According to PBE, Co4Ni5Se8 (F-43m, no. 216) has a ΔHf of -0.26 eV per atom.

At the PBE level, BRhSc (P-62m, no. 189) shows a V/N of 13.0 Å³/atom.